Ti3MoAl2 (P-3m1), (11-20) surface, 8.9 Å thick by r²SCAN+rVV10 => specific surface energy 2.51 J/m²